Calculations on a S_O center in HfZrO4 (HZO) in #4 (ordered alloy, substitution at a 2a site surrounded by 2 zirconium, 1 hafnium and 1 oxygen atoms, on average 2.21 Å away) with HSE06 hybrid DFT yield a d_min(S–O), q = +6 of 1.55 Å and a S dopant offset from the lattice site at q = +6 of 1.41 Å.